We ran r²SCAN on the recoil ejection of HfCl from the surface of rearranged form of bare monoclinic HfO2(001), then modified (added HCl: 0.9 per nm²) (kick along the outward normal to the group HfCl as a whole with ligands that it shared with its neighbours, which has 5 Hf-O and 1 Cl-Hf bonds to the surface and whose Hf lies 1.97 Å below the highest atom, 1.06 nm² cell at 0 K) and found that its average Hf-O bond length to the surface before the kick is 2.09 Å, its Cl–Hf distance (bond to the surface, before recoil) is 2.74 Å, its d(Hf-Cl) within the group, prior to the kick is 2.56 Å, its total QTAIM charge of the group prior to recoil is 1.86 e, its Bader charge on the kicked Hf atom before the kick is 2.57 e and its average net atomic charge (Bader) per Hf atom bonded to it before the recoil is applied is 2.61 e.